Computed values

When Cs3AcU2Te6 in C2/m is calculated with hybrid DFT (HSE06), the calculated bandgap energy is 1.35 eV.
We ran r²SCAN+U on RaSm2Mn2O7 in I4/mmm (remark: 4f levels left out) and found that its calculated band gap of the insulating spin channel is 3.39 eV.
We ran r²SCAN+rVV10 on Cs2(HTe)(SeH) in Pm and found that its volume is 35.0 Å³/atom.
When (NH4)2VO(P2O7) in P4bm is calculated with r²SCAN+U+rVV10, the ΔEf is -1.53 eV atom⁻¹.